Simulation summary

According to r²SCAN, SrCa4O5 [C2/m] (+1.6% biaxial strain in the (001) plane) has a largest Ca–ligand distance in the first coordination shell of 2.479 Å and a strain component in the direction normal to (001) of -0.880 %. At the r²SCAN level, orthorhombic Ba6SrCa2Zn3 [Cmm2, No. 35] (+1.5% biaxial strain parallel to (001)) shows a largest Ca–ligand distance in the first coordination shell of 3.329 Å and a strain component in the direction normal to (001) of -0.984 %. According to r²SCAN, orthorhombic CaScZn4 [Pmmm, No. 47] (+1% biaxial strain parallel to (001)) has a largest Ca–ligand distance in the first coordination shell of 3.372 Å and a strain component in the direction normal to (001) of -0.518 %. According to r²SCAN, BaCaIr2Ge6 [Amm2] has a largest Ca–ligand distance in the first coordination shell of 3.538 Å. According to HSE06, monoclinic Ca2In3GaTe8 [Pm, No. 6] (+2.4% biaxial strain parallel to (010)) has a largest Ca–ligand distance in the first coordination shell of 3.691 Å and a strain component in the direction normal to (010) of -1.169 %. According to r²SCAN, monoclinic CaCu2Sn2 [C2/m, No. 12] (uniaxial strain ∥ [001]: -1.5%) has a largest Ca–ligand distance in the first coordination shell of 3.855 Å and an avg. transverse strain εT of 0.519 %. According to r²SCAN, CaMgO2 [Pmmn] (+0.8% biaxial strain in the (001) plane) has a largest Ca–ligand distance in the first coordination shell of 2.392 Å and a strain component in the direction normal to (001) of -0.385 %. According to HSE06, monoclinic Ca2MoO5 [C2, No. 5] (3 GPa) has a largest Ca–ligand distance in the first coordination shell of 2.598 Å and a relative volume change of -3.626 %. According to r²SCAN, Ca2N2S [C2/c] (+0.8% uniaxial strain along [010]) has a largest Ca–ligand distance in the first coordination shell of 2.918 Å and an avg. transverse strain εT of -0.169 %. At the HSE06 level, orthorhombic CaMgSeS [Amm2, No. 38] (uniaxial strain ∥ [010]: -3.6%) shows a largest Ca–ligand distance in the first coordination shell of 3.017 Å and an avg. transverse strain εT of 0.816 %. At the r²SCAN level, monoclinic Ca4LaB3O10 [Cm, No. 8] (7.5 GPa) shows a largest Ca–ligand distance in the first coordination shell of 2.709 Å and a relative volume change of -6.160 %.